Ga vacancy near the interface between HfO2 and GaN(0001), in GaN, 4.2 Å from interface 2 (GaN (000-1), N face, against HfO2), 4 N neighbours | TASK (remark: one site in one model; the same calculation in HSE06 missed its lab check) | transition level above valence band of GaN (-1/-2): 1.10 eV | transition level above valence band of GaN (-2/-3): 1.50 eV
Ga on Si's site near the interface of SiO2 on the polar faces of GaN, 2.0 Å into the amorphous SiO2 from interface 2, the N face, (000-1), of GaN against SiO2, at a site bonded to 1 N + 3 O | HISS (remark: one site in one model; involves a charge at which the stack's own anions bond to each other; the same calculation in HSE06 missed its lab check) | transition level above valence band of GaN (+1/0): 0.46 eV
O vacancy with 2 N in place of 2 O beside it near the interface of Al2O3 on GaN(0001), 0.8 Å inside the a-Al2O3 layer, measured from interface 1 with the Ga-face (0001) of GaN | DFT (r2SCAN) (remark: one site in one model; a metastable level in HSE06; the glass itself may hold the carrier; the defect moves or rebonds away from this site; includes a wider rearrangement of the stack; the same calculation in HSE06 missed its lab check) | transition level above valence band of GaN (+1/0): 0.04 eV
Ga vacancy near the interface between Al2SiO5 and GaN(0001), d = 3.5 Å into GaN, interface 1: Ga-polar GaN(0001)/Al2SiO5 | DFT (r2SCAN) (remark: one site in one model; the defect moves or rebonds away from this site; includes a wider rearrangement of the stack; the same calculation in HSE06 missed its lab check) | transition level above valence band of GaN (+3/+2): 0.94 eV | transition level above valence band of GaN (+2/-1): 1.34 eV | transition level above valence band of GaN (+2/-2): 1.36 eV
O-for-N substitution at a threefold N bonded to two Si and one Ga, close to the interface between Si3N4 and the polar faces of GaN, 1.4 Å inside the a-Si3N4 layer, measured from interface 1 with the Ga-face (0001) of GaN | DFT (r2SCAN) (remark: one site in one model; one charge is only metastable; the glass itself may hold the carrier; the defect moves or rebonds away from this site; the carrier is trapped on other atoms nearby; the same calculation in HSE06 missed its lab check) | transition level above valence band of GaN (+1/0): 0.46 eV
Al-vacancy defect near the interface of pseudomorphically strained Al0.5Ga0.5N on GaN(0001), Al0.5Ga0.5N side, 4.1 Å from interface 1, adjacent GaN (0001) with Ga polarity, 4 N bonded site | TASK (remark: one site in one model; one charge is only metastable; the defect moves or rebonds away from this site; not converged with the cell's size; the same calculation in HSE06 missed its lab check) | transition level above valence band of GaN (+4/+3): -0.48 eV